{"compound": "wurtzite Al0.67Sc0.33N with Zn on 4.17% of the cation sites and Ti on 4.17% of the cation sites", "system": "stress-free, one quasi-random Al28Sc16Ti2Zn2N48 cell, uniform polarization reversal through the layered hexagonal structure", "method": "LDA", "remark": "not checked against measurements", "energy difference between the reversed and initial states at fixed dopant positions [meV per formula unit]": 6.9, "Psp (half the switching charge along c) [μC/cm2]": 104.6}
{"compound": "ZrO2 in the polar orthorhombic Pca2_1 structure with Al replacing 6.25% of the cations and O vacancies on 1.56% (compensating) and 1.56% (uncompensated) of the O sites", "system": "stress-free, single Zr30Al2O62 special quasirandom structure, collective polarization reversal through the nonpolar tetragonal intermediate", "method": "PBEsol", "remark": "not checked against measurements", "energy difference between the reversed and initial states at fixed dopant positions [meV per formula unit]": 50.3, "Psp (half the switching charge along c) [μC/cm2]": 44.1}
{"compound": "Ti-doped polar orthorhombic ZrO2 (Pca2₁) with Ti on 9.38% of cation sites", "system": "σ = 0, one Zr29Ti3O64 SQS supercell, coherent polarization reversal with polar/spacer layer exchange", "method": "LDA", "remark": "not checked against measurements", "energy difference between the reversed and initial states at fixed dopant positions [meV per formula unit]": 0.1, "Psp (half the switching charge along c) [μC/cm2]": 55.6}
{"compound": "polar orthorhombic (Pca21) HfO2 with Y on 3.12% of the cation sites and F on 1.56% of the anion sites", "system": "stress-free, one quasi-random Hf31YO63F cell, uniform polarization reversal with the polar and spacer layers swapping roles", "method": "PBEsol", "remark": "not checked against measurements", "energy difference between the reversed and initial states at fixed dopant positions [meV per formula unit]": 16.3, "Psp (half the switching charge along c) [μC/cm2]": 52.9}
{"compound": "Ce-doped polar orthorhombic ZrO2 (Pca2₁) with Ce on 6.25% of cation sites", "system": "uniform switching through the tetragonal structure, (111) film, ε_biax = +3%, one quasirandom Zr30Ce2O64 cell", "method": "LDA", "remark": "not checked against measurements; the tetragonal structure is distorted", "energy difference between the reversed and initial states at fixed dopant positions [meV per formula unit]": -6.4, "Psp (half the switching charge along c) [μC/cm2]": 42.6}
{"compound": "Lu- and Nb-codoped o-ZrO2 (Pca2₁), Lu at 3.12% and Nb at 3.12% of the cation sublattice", "system": "σ = 0, one Zr30LuNbO64 SQS supercell, coherent polarization reversal with polar/spacer layer exchange", "method": "r²SCAN+rVV10", "remark": "not checked against measurements", "energy difference between the reversed and initial states at fixed dopant positions [meV per formula unit]": 0.1, "Psp (half the switching charge along c) [μC/cm2]": 53.5}
{"compound": "Pca2₁ ZrO2 with an uncompensated oxygen-vacancy concentration of 6.25% of the O sublattice", "system": "Zr32O60 simulation cell under stress-free conditions, homogeneous 180° switching with the roles of the ferroelectric and spacer layers reversed", "method": "r2SCAN", "remark": "not checked against measurements; an electronic state is unsure; a structure has almost no gap, so the k-mesh may be too coarse", "energy difference between the reversed and initial states at fixed dopant positions [meV per formula unit]": 32.5}
{"compound": "polar orthorhombic (Pca21) Hf0.5Zr0.5O2 with Sc on 6.25% of the cation sites and F on 3.12% of the anion sites", "system": "stress-free, one quasi-random Hf15Zr15Sc2O62F2 cell, uniform polarization reversal with the polar and spacer layers swapping roles", "method": "PBEsol", "remark": "not checked against measurements", "energy difference between the reversed and initial states at fixed dopant positions [meV per formula unit]": 34.9, "Psp (half the switching charge along c) [μC/cm2]": 52.2}